Within r2SCAN, an O atom (bonded to 2 Ga and 1 Zn; 3.69 Å from the defect) at interstitial H (charge +1; as a hydroxyl; nearest metals Zn at 2.5 Å, Zn at 2.6 Å, Zn at 2.6 Å, Zn at 2.7 Å and Zn at 2.7 Å) in amorphous Ga-Zn mixed oxide with a molar Ga-to-Zn ratio of 1:5 (remark: not checked against measurements; a learned potential made the glass; includes a lasting rearrangement of the glass; without the cell's charged background, about 0.2 eV higher per unit of positive charge; with the core hole its sign may differ) is found to have an initial-state O 1s binding-energy shift (relative to its element's mean in the defect-free film) of 0.42 eV and an initial-state O 1s binding-energy shift (relative to the same atom without the defect) of 0.13 eV.
an excess bromine atom in a-TaN (in one cell, at the highest saddle of the easiest endless path, with nearby atoms Ta 2.44, Ta 2.52, Ta 2.57, N 2.63, N 2.63, N 2.67, N 2.73, N 2.74, Ta 2.93, Ta 3.04 Å away) was studied in r2SCAN (remark: a learned potential made the glass; no mode is imaginary here, as the unstable one also moves the host), where its vibrational frequency of Br in the fixed host (lowest of three modes) equals 140 cm⁻¹, its vibrational frequency of Br in the fixed host (middle of three modes) equals 240 cm⁻¹ and its vibrational frequency of Br in the fixed host (highest of three modes) equals 303 cm⁻¹.
Within r2SCAN, lanthanum(III) oxide (P3̄m1) (A-type structure, uniaxial tension along [21̄1̄0], all other stress components relaxed) (remark: past the first instability in r2SCAN) is found to have a strain energy (at 22.5% tensile strain) of 181.7 meV/atom, a strain energy (at 25% tensile strain) of 217.3 meV/atom and a strain energy (at 27.5% tensile strain) of 252.6 meV/atom.
Within r²SCAN+rVV10, a surface O atom (bonded to 3 Hf, and to Si of the adsorbate; 1.3 Å below the adsorbate-free surface's top heavy atom) beside the adsorbed product of the step O-Si(OEt)3* + H2O → O-Si(OH)(OEt)2* + EtOH (earlier: Si(OEt)4 binds at O-H and loses OEt as EtOH) on hydroxylated monoclinic HfO2(-111), with 2.3 terminal OH and 2.3 bridging OH per nm² (coverage 0.76 per nm²) (remark: the product may have lower forms) is found to have a shortest bond length O-Hf of 2.21 Å, a longest bond length O-Hf of 2.24 Å and a bond length O-Si (to the adsorbate) of 1.84 Å.
Within transition-state theory on r²SCAN+rVV10, the reaction B-O-H* + GaMe3 → B-O-GaMe2* + CH4 (next cycle's ligand exchange; following O-H* + BCl3 → O-BCl2* + HCl and then O-BCl2* + H2O → O-BCl(OH)* + HCl and then O-BCl(OH)* + H2O → O-B(OH)2* + HCl; the grafted B is bonded to one O of the surface) on hydroxylated α-cristobalite SiO₂(101) (single silanols, 4.9 OH/nm²) (calculated in a cell of 1.63 square nanometers) (remark: this method missed its lab check on barriers) is found to have a log10 of the rate of crossing the barrier in s⁻¹ (from the gas at 1 Torr, per free site, 100 °C) of -0.9, a log10 of the rate of crossing the barrier in s⁻¹ (from the gas at 1 Torr, per free site, 200 °C) of -0.7, a log10 of the rate of crossing the barrier in s⁻¹ (from the gas at 1 Torr, per free site, 300 °C) of -0.6, a log10 of the rate of crossing the barrier in s⁻¹ (from the gas at 1 Torr, per free site, 400 °C) of -0.5, a log10 of the rate constant of crossing the barrier in s⁻¹ (from the adsorbed state, 100 °C) of 1.2 and a log10 of the rate constant of crossing the barrier in s⁻¹ (from the adsorbed state, 200 °C) of 3.7.
The Mg-W pair (Mg_Zn–W_In) in indium gallium zinc oxide (P2/m) (Ga and Zn ordered in rows, charge +2, spin 1/2, on the In site with 6 O at a mean 2.19 Å, about C1 symmetry, nucleus: O with 1 W at 2.01 Å, 1 Zn at 2.06 Å and 2 In at 2.22 to 2.24 Å, 2.01 Å from the atom with the most spin, the lower in isotropic coupling's size of 2 such) was studied in r²SCAN on HSE06 geometries (remark: sensitive to the k-mesh; in a test radical the isotropic part was over 25% off the all-electron value), where its isotropic ¹⁷O hyperfine coupling a equals -9.71 MHz and its axial ¹⁷O hyperfine coupling b (A∥ = a + 2b) equals -4.52 MHz.
One impact of a neutral 25 eV Cl atom on rearranged form of amorphous Si3N4 with F and NH (incident along the normal, on a line that passes 1.77 Å from H 0.7 Å above the top and 1.30 Å from N at the top, slab at 0 K, depths below the host's highest atom, negative above it) was studied in r²SCAN molecular dynamics (remark: one trajectory, not a mean; a learned potential made the glass), where its kinetic energy of the slab (at 46.8 fs) equals 11.06 eV, its kinetic energy of the slab (at 96.7 fs) equals 7.59 eV, its kinetic energy of the slab (at 170 fs) equals 9.67 eV, its kinetic energy of the slab (at 250.4 fs) equals 8.32 eV and its kinetic energy of the slab (at 331.2 fs) equals 8.90 eV.
Within r²SCAN + T-matrix, interstitial N in zinc-blende InP (F-43m) (neutral, 1 unpaired electron) (remark: not checked against measurements; leaves out scattering by the defect's spin or reorientation; rough, as an atom is too loosely held to be harmonic) is found to have a lowest resonant phonon-scattering frequency (sharp or broad, from the scattering phase shifts) of 1.4 THz.
Ca on Ga's site next to a vacancy of Ga in wurtzite GaN (P63mc) (net spin 1 μB at charge +1 and 0 μB at charge 0) was studied in HSE06 (remark: the same atoms are lower as another defect; such values missed their lab check), where its emission width at 0 K (electron capture at charge +1) equals 0.42 eV.
An O atom (bonded to 2 In, 1 Ga and 1 Zn at 1.86 to 2.39 Å) in amorphous In-Ga-Zn oxide (In:Ga:Zn = 2:3:1) (defect-free, quenched sample 4) was studied in r2SCAN (remark: such values missed their lab check; a learned potential made the glass), where its quadrupole coupling C_Q of ¹⁷O equals 3.53 MHz and its field-gradient asymmetry η equals 0.73.
F on O's site in amorphous Ga-Zn oxide (Ga:Zn = 1:2) (mean over sites, Fermi level at the conduction band minimum, against ½F2 and ½O2) was studied in DD-PBE0 (remark: a learned potential made the glass; not checked against measurements), where its formation energy (charge +1) equals 0.01 eV.
Vacancy-mediated In diffusion in Ta₂AlC (P6₃/mmc) (Al-site substitutional–vacancy pair, vacancy also on the Al site) was studied in PBEsol on r²SCAN geometries (remark: not checked against measurements; activation energies built on it missed their lab check), where its migration barrier (within the (001) plane) equals 0.68 eV and its top of the highest hop in which the guest moves (above the lowest guest-vacancy pair) equals 0.59 eV.